Computed values

Cd4MgHg3S4Se4 (#156) by DFT (PBEsol) → energy of mixing from CdMgSSe and CdHgSSe in the P3m1 structure 1.944 meV/atom